First-principles data

Mn₃Zn₂Ga₂ [No. 12] | DFT (LDA) | magnetization M 1.2 Bohr magnetons per atom
HfSe₃ [No. 11], gold replacing selenium (site 1 of 3), 1/24 substitution | r²SCAN+D3(BJ) | energy of substitution 1.1 eV
NaBGeO₄ [No. 82] | DFT (r2SCAN) | length of lattice vector a 4.810 Å | c lattice constant 6.891 Å
HfTaNb [No. 156], neutral antisite niobium on the tantalum sublattice, relative to the pure elements, supercell of 27 atoms | MACE-MPA-0 (machine-learned potential) | formation energy E_f -0.1 eV
NbVO5 [Pnma], Ta substituting for Nb, 1 in 4 | r²SCAN+rVV10 | energy of substitution -0.8 eV
(010) Pb₅SnTe₆ surface [No. 12], film thickness 20.4 Å | WC | CBM depth below vacuum 3.9 eV
MgMnCr₄Se₈ [No. 216] | DSH | theoretical largest Eg near the Fermi energy 1.551 eV | theoretical occupied-unoccupied gap 1.551 eV | maximum site-projected spin moment 4.607 Bohr magnetons
(100) Ta₃Pd surface [No. 65], film thickness 8.6 Å | DFT (LDA) (remark: doubtful: it includes the strain energy of another functional's geometry) | surface energy γ 2.9 J m-2
Fe3Ni [R-3m], (0001) surface, 4.8 Å film | DFT-PBEsol | electron work function 4.3 eV
Zr6AlO [R-3] | SevenNet-0 (machine-learned potential) (remark: without LO-TO splitting) | highest phonon wavenumber at q = 0 (without LO–TO splitting) 351 1/cm
Ba₅RhAu₂ [No. 55], neutral gold vacancy defect, relative to the pure elements, supercell of 32 atoms | TM (remark: doubtful: it includes the strain energy of another functional's geometry) | formation energy E_f 1.2 eV
Ta2NbVS10 [Pm] | HSE06+D3 | energy relative to the composition-weighted average of Nb₃VS₁₀ and Ta₃VS₁₀ in their Pm forms -0.295 meV/atom
Nb10LiGa7 [Cm], far pair | hybrid DFT (HSE06) (remark: doubtful: it includes the strain energy of another functional's geometry) | defect pairing energy (negative when pairing is favourable) -1.147 eV
MgCd3S2Se2 [R3m], (11-20) surface, 10.5 Å film | HSE03 | CBM depth below vacuum 3.9 eV
Ga₂Al₄P₅Se [No. 8], closely spaced dopants | MACE-MPA-0 (machine-learned potential) | defect pairing energy (negative when pairing is favourable) 0.304 eV
Nb2CuAl3 [P63/mmc] | hybrid DFT (HSE06) (remark: doubtful: it includes the strain energy of another functional's geometry) | E_f -0.5 eV atom⁻¹
Ba2SrSeO6 [Fm-3m], (110) surface, 11.8 Å film | r²SCAN+SOC | CBM depth below vacuum 2.4 eV
BaPdSn₃, slab cut parallel to the (100) plane, approximately 10 Å thick, with Ni on the outermost Pd sites | DFT-PBEsol (remark: doubtful) | D(E) averaged from about 0.2 eV below to about 0.2 eV above EF 0.544 states/eV per atom
MgV2O4 [P3m1] | DFT (r2SCAN) | length of lattice vector a 5.927 Å | c lattice constant 14.58 Å
Zr2Ti3C5 [Immm], (010) surface, 8.9 Å film | DFT (r2SCAN) | D(E) averaged from about 0.2 eV below to about 0.2 eV above EF 0.154 states/eV per atom
Sn₄BiAsP [No. 11] | BEEF-vdW (remark: doubtful: it includes the strain energy of another functional's geometry) | energy relative to the composition-weighted average of Sn₄BiP₂ and Sn₄BiAs₂ in their R-3m forms 1.714 meV/atom
Co₃NiCu₃ [No. 42] | DFT (r2SCAN) | theoretical band gap 0.0 eV
Ga₂SeS [No. 10] | HSE06+D3(BJ) | theoretical smallest direct gap 2.063 eV | orientationally averaged effective hole mass (harmonic average) 0.382 m₀
3R β-CuCNS [R3m], Se substituting for C, 12.5% Se | CAM-B3LYP | theoretical occupied-unoccupied gap 3.945 eV
LuAg₂O₄ [No. 88] | DFT (r2SCAN) | density 8.816 g/cm3 | average nearest-neighbor distance 2.103 Å | length of lattice vector a 5.859 Å | c lattice constant 9.980 Å | average distance from Lu to its 8 nearest neighbors 2.356 Å
PtPd₃Ag₂, slab cut parallel to the (001) plane, about 8 Å thick, orientation given in the ordered crystal's axes, with gold in place of the outermost silver | MS-B86bl | theoretical band gap 0.0 eV
Li₃RhH₄ [No. 63], neutral hydrogen vacancy defect (site 2 of 2), relative to the pure elements, supercell of 48 atoms | hybrid DFT (HSE06) (remark: doubtful: it includes the strain energy of another functional's geometry) | formation energy E_f 1.5 eV
Pt₂S₃Se [No. 12], free-standing 2D crystal, N = 2 layers | HSEsol | ionization energy 6.3 eV
Sc₄TiN₅ [No. 139], neutral titanium vacancy defect, 50-atom supercell | DFT (r2SCAN) | mean outward NN displacement Δr around the defect 0.204 Å | largest displacement magnitude among host-lattice atoms 0.217 Å
Cd₃HgS₂Te₂ [No. 160], iodine replacing sulfur (next to 4 Cd), 1/8 substitution | r²SCAN+D4 | theoretical occupied-unoccupied gap 0.000 eV
TaO [Pm-3m], (110) surface, 15.8 Å film | DFT (r2SCAN) | electron work function 3.4 eV
InCoSb [No. 216], nickel replacing cobalt, 1/8 substitution | AM05 | D(E) averaged from about 0.4 eV below to about 0.4 eV above EF 0.635 states/eV per atom